Computed values

compound	system	functional	remark	result
organosilicate glass (SiCOH) with CH3/Si = 1 (Si22C22O33H66 model)	reaction Si-CH3 + NH3 → Si-NH2 + CH4 of one molecule with one Si-CH3 bond, scission of one 1.84 Å bond chosen for its low-lying transition state, with 3 O and 1 C around the attacked silicon and 3 H and 1 Si around the leaving carbon, whose other bonds lie 110°, 111° and 113° from it	r2SCAN+rVV10	the glass is a bond-switching model	zero-point correction to the energy of the molecule beside the bond before it reacts (relative to the free gas and the empty glass) 0.07 eV; zero-point correction to the transition-state energy (relative to the free gas and the empty glass) -0.04 eV; zero-point correction to the reaction energy (from the free gas and the empty glass, with the by-product removed to the gas) 0.00 eV
H-containing amorphous SiBCN (8 at.% H, simulated as Si28B24N54C8H10)	reaction B-N + H2O → B-OH + H-N of one molecule with one B-N bond, representative site, bond length 1.49 Å, first shell of attacked B: 2 N + 1 C, first shell of leaving N: 1 B + 2 Si at 104° and 129° to the bond	r2SCAN+rVV10	the glass is a bond-switching model; this glass's gap and easiest reactions may be those of defects	zero-point correction to the energy of the molecule beside the bond before it reacts (relative to the free gas and the empty glass) 0.08 eV; zero-point correction to the transition-state energy (relative to the free gas and the empty glass) -0.01 eV; zero-point correction to the reaction energy (from the free gas and the empty glass) 0.15 eV
bond-switching model of amorphous SiO2 at normal density	reaction Si-O + HF → Si-F + H-O of one molecule with one Si-O bond, single typical site: bond length 1.61 Å, Si under attack with 4 O neighbors, departing O with 2 Si neighbors and a bond angle of 141°	r2SCAN+rVV10	the glass is a bond-switching model	zero-point correction to the energy of the molecule beside the bond before it reacts (relative to the free gas and the empty glass) 0.07 eV; zero-point correction to the reaction energy (from the free gas and the empty glass) 0.10 eV
amorphous Si2N2O	reaction Si-O + NH3 → Si-NH2 + H-O of one molecule with one Si-O bond, at one 1.64 Å bond picked as typical, with the attacked Si bonded to 1 O and 3 N, and the leaving O to 2 Si at an angle of 114° to the bond	r2SCAN+rVV10	a learned potential made the glass; other bonds change too	zero-point correction to the energy of the molecule beside the bond before it reacts (relative to the free gas and the empty glass) 0.19 eV